Calculated properties

alpha-quartz SiO2 (P3_221, trigonal), Ir interstitial defect (Ir_{i}), net spin 1 μB at charge +2 and 2 μB at charge +1, in a metastable form at charge +1; r²SCAN (remark: a lower electronic state was found; such values missed their lab check); relaxation energy (charge +2, from the geometry of charge +1): 1.41 eV; Huang Rhys factor (charge +2, from the geometry of charge +1): 53; effective phonon energy (charge +2, along the +2/+1 configuration coordinate): 22 meV; relaxation energy (charge +1, from the geometry of charge +2): 1.90 eV; Huang Rhys factor (charge +1, from the geometry of charge +2): 100; effective phonon energy (charge +1, along the +2/+1 configuration coordinate): 16 meV
monoclinic HfO2 (P21/c), interstitial B, net spin 0 μB at charge +1 and 1 μB at charge 0; r²SCAN (remark: one charge is never the lowest (negative U); such values missed their lab check); relaxation energy (charge +1, from the geometry of charge 0): 1.34 eV; Huang Rhys factor (charge +1, from the geometry of charge 0): 32; effective phonon energy (charge +1, along the +1/0 configuration coordinate): 37 meV; effective phonon energy (charge 0, along the +1/0 configuration coordinate): 34 meV
beta-Si3N4, Ag interstitial defect (Ag_{i}), net spin 0 μB at charge +1 and 1 μB at charge 0; r²SCAN (remark: such values missed their lab check); relaxation energy (charge +1, from the geometry of charge 0): 0.85 eV; Huang Rhys factor (charge +1, from the geometry of charge 0): 12; effective phonon energy (charge +1, along the +1/0 configuration coordinate): 62 meV; relaxation energy (charge 0, from the geometry of charge +1): 0.79 eV; Huang Rhys factor (charge 0, from the geometry of charge +1): 11; effective phonon energy (charge 0, along the +1/0 configuration coordinate): 59 meV
c-Si, Au interstitial defect (Au_{i}), net spin 0 μB at charge +1 and 1 μB at charge 0; HISS (remark: one charge is never the lowest (negative U); from an extrapolated curve; such values missed their lab check); relaxation energy (charge 0, from the geometry of charge +1): 0.16 eV
ZnGaInO4 (P2/m, monoclinic), O-site S (S_{O}), with its cations ordered, on the O site with 1 Ga + 3 In neighbours at a mean 2.15 Å, net spin 1 μB at charge +5 and 0 μB at charge +4, in a metastable form at charge +4; r²SCAN (remark: it has rearranged away from the named sites; one charge is never the lowest (negative U); an unsure charge correction; one charge would lose its carrier to a band; from an extrapolated curve; such values missed their lab check); relaxation energy (charge +5, from the geometry of charge +4): 0.97 eV; Huang Rhys factor (charge +5, from the geometry of charge +4): 28
4H-SiC, Si-site Cd (Cd_{Si}), on the hexagonal site of Si, net spin 1 μB at charge -1 and 0 μB at charge -2; HISS (remark: such values missed their lab check); relaxation energy (charge -1, from the geometry of charge -2): 0.37 eV; Huang Rhys factor (charge -1, from the geometry of charge -2): 5.9; effective phonon energy (charge -1, along the -1/-2 configuration coordinate): 54 meV; relaxation energy (charge -2, from the geometry of charge -1): 0.41 eV; Huang Rhys factor (charge -2, from the geometry of charge -1): 6.1; effective phonon energy (charge -2, along the -1/-2 configuration coordinate): 60 meV
wurtzite GaN (P6_3mc, hexagonal), Rh interstitial defect (Rh_{i}), net spin 1 μB at charge +2 and 2 μB at charge +1; DD-r2SCAN (remark: such values missed their lab check); relaxation energy (charge +2, from the geometry of charge +1): 0.82 eV; Huang Rhys factor (charge +2, from the geometry of charge +1): 23; effective phonon energy (charge +2, along the +2/+1 configuration coordinate): 31 meV; relaxation energy (charge +1, from the geometry of charge +2): 0.87 eV; Huang Rhys factor (charge +1, from the geometry of charge +2): 25; effective phonon energy (charge +1, along the +2/+1 configuration coordinate): 30 meV